Simulation summary

compound	symmetry	functional	density [g/cm³]	mean distance to the nearest neighbour [Å]	lattice constant a [Å]	lattice constant c [Å]	mean distance from the Sb site to its 4 nearest neighbours [Å]
BaCa3Mg4Sb4H4	I4mm	DFT (r2SCAN)	3.928	2.627	6.309	17.97	2.859